Simulation summary

formula; space group; functional; largest sphere-integrated spin magnetic moment [μB]
cubic HfCoCuGa; F4̄3m, No. 216; r²SCAN; 1.41